First-principles data

[DFT (PBEsol)] AgBTeSe in I212121, No. 24 (remark: doubtful: the cell and its end members may not have kept one structure): mixing enthalpy with respect to I-42d AgBSe2 and I-42d AgBTe2 = 6.912 meV/atom